DFT results

crystal, system, theory, d_min(Si) at the lowest-energy domain-wall site [Å], Bader charge of Si at its most stable site at the domain wall [e], d_min(Si) in the preferred domain [Å], Bader charge on Si in the energetically favored domain [e]
Si dopant on the Al sublattice at the (10-10)-plane 180° domain wall in wurtzite AlN, "zigzag inversion domain boundary (IDB*), charge state q = +1, one defect per 93 Å² of wall", r²SCAN+rVV10, 1.76, 3.16, 1.77, 3.15
Si in place of Hf at the 180° domain wall on (010) in polar orthorhombic (Pca21) HfO2, "with the tetragonal pattern reversed and the polar layers in register, which is locally Pbca, charge 0, defect at (0, 0, 0) of the non-polar parent's cell, one defect per 53 Å² of wall", r²SCAN+rVV10, 1.68, 3.27, 1.68, 3.27
substitutional silicon at the Zr site in the 180° polarization domain wall lying on (100) in Pca2_1 ZrO2, "defect of charge 0 at (0, 0, 0) in paraelectric parent coordinates, one per 51 Å² of wall, tetragonal pattern unreversed, polar layers unshifted", r²SCAN+rVV10, 1.67, 3.30, 1.67, 3.30
substitutional silicon at the Hf site in the 180° polarization domain wall lying on (110) in Pca2_1 Hf0.5Zr0.5O2, "with the tetragonal pattern reversed and the polar layers in register, cations ordered in planes that alternate along c, charge 0, defect at (0.5, 0.5, 0) of the non-polar parent's cell, one defect per 74 Å² of wall", r²SCAN+rVV10, 1.68, 3.28, 1.68, 3.27